{"compound": "beta-trisilicon tetranitride", "system": "vacancy on the N sublattice complexed with an interstitial H atom, charge -3, spin 1/2, on the N site with 3 Si at a mean 1.74 Å, about Cs symmetry, nucleus: N with 3 Si at 1.68 to 1.96 Å, 1.96 Å from the atom with the most spin, mean of 2 alike", "method": "DFT-HSE06", "isotropic part of the nitrogen-14 hyperfine tensor [MHz]": 11.0, "nitrogen-14 anisotropic hyperfine parameter (A∥ − a)/2 [MHz]": 0.97, "¹⁴N NQCC [MHz]": -2.00, "quadrupole asymmetry parameter": 0.09, "spin-up minus spin-down electron count in the atom's Voronoi cell [electrons]": 0.023, "atomic s spin population ρ_s (PAW sphere) [electrons]": 0.004}
{"compound": "BN", "space_group": "F-43m", "system": "O on N's site, charge 0, spin 1/2, about Td symmetry, nucleus: N with 4 B at 1.56 to 1.57 Å, 3.88 Å from the atom with the most spin, mean of 12 alike", "method": "r2SCAN on HSE06 geometries", "remark": "this charge is never the stable one; may not be the lowest state of this charge; not fully relaxed; the cell is far too small for this state; in a test radical the isotropic part was over 25% off the all-electron value", "isotropic part of the nitrogen-14 hyperfine tensor [MHz]": 12.1, "nitrogen-14 anisotropic hyperfine parameter (A∥ − a)/2 [MHz]": 0.01}
{"compound": "Si2N2O", "space_group": "Cmc21", "system": "Sn on Si's site, charge -1, spin 1/2, about C1 symmetry, nucleus: N with 2 Si at 1.68 to 1.69 Å and 1 Sn at 2.05 Å, 2.05 Å from the atom with the most spin", "method": "r2SCAN on HSE06 geometries", "remark": "this charge is never the stable one; in a test radical the isotropic part was over 25% off the all-electron value", "isotropic part of the nitrogen-14 hyperfine tensor [MHz]": 21.3, "nitrogen-14 anisotropic hyperfine parameter (A∥ − a)/2 [MHz]": 2.45}
{"compound": "aluminium nitride", "system": "O incorporated on the N sublattice complexed with a vacancy on the N sublattice, charge +1, spin 1/2, about Cs symmetry, nucleus: N with 4 Al at 1.88 to 1.89 Å, 4.75 Å from the atom with the most spin, mean of 2 alike", "method": "PBEsol on HSE06 geometries", "isotropic part of the nitrogen-14 hyperfine tensor [MHz]": 10.9, "nitrogen-14 anisotropic hyperfine parameter (A∥ − a)/2 [MHz]": 1.41, "¹⁴N NQCC [MHz]": 0.22, "spin-up minus spin-down electron count in the atom's Voronoi cell [electrons]": 0.032}
{"compound": "wurtzite GaN", "space_group": "P63mc", "system": "Mn on Ga's site, charge -1, spin 5/2, about C3v symmetry, nucleus: N with 3 Ga at 1.90 to 1.91 Å and 1 Mn at 2.08 Å, 2.08 Å from the atom with the most spin", "method": "DD-PBE0 on HSE06 geometries", "isotropic part of the nitrogen-14 hyperfine tensor [MHz]": 1.26, "nitrogen-14 anisotropic hyperfine parameter (A∥ − a)/2 [MHz]": 0.32, "¹⁴N NQCC [MHz]": -1.50, "spin-up minus spin-down electron count in the atom's Voronoi cell [electrons]": 0.069}
{"compound": "InGaZnO4", "space_group": "P2/m", "system": "N on O's site next to N on O's site, Ga and Zn ordered in rows, charge +3, spin 1/2, on the O site with 2 Ga and 2 Zn at a mean 1.99 Å and the O site with 1 Ga and 3 In at a mean 2.15 Å, about Cs symmetry, nucleus: N with 1 N at 1.18 Å and 1 In at 2.35 Å, part of the defect and with the most spin", "method": "PBEsol on HSE06 geometries", "isotropic part of the nitrogen-14 hyperfine tensor [MHz]": 5.00, "nitrogen-14 anisotropic hyperfine parameter (A∥ − a)/2 [MHz]": 23.7, "¹⁴N NQCC [MHz]": 4.42, "spin-up minus spin-down electron count in the atom's Voronoi cell [electrons]": 0.451}
{"compound": "low quartz (silicon(IV) oxide)", "system": "N incorporated on the O sublattice complexed with Sn incorporated on the Si sublattice, charge 0, spin 1/2, about C1 symmetry, nucleus: N with 1 Si at 1.71 Å and 1 Sn at 1.99 Å, part of the defect and with the most spin", "method": "r2SCAN on HSE06 geometries", "remark": "in a test radical the isotropic part was over 25% off the all-electron value", "isotropic part of the nitrogen-14 hyperfine tensor [MHz]": 48.8, "nitrogen-14 anisotropic hyperfine parameter (A∥ − a)/2 [MHz]": 40.7}
{"compound": "anatase (titanium(IV) oxide)", "system": "N incorporated on the O sublattice, charge 0, spin 1/2, about C2v symmetry, nucleus: N with 3 Ti at 1.98 to 2.07 Å, part of the defect and with the most spin", "method": "DD-PBE0 on HSE06 geometries", "remark": "this charge is never the stable one", "isotropic part of the nitrogen-14 hyperfine tensor [MHz]": 16.8, "nitrogen-14 anisotropic hyperfine parameter (A∥ − a)/2 [MHz]": 35.1, "¹⁴N NQCC [MHz]": 5.83, "spin-up minus spin-down electron count in the atom's Voronoi cell [electrons]": 0.813}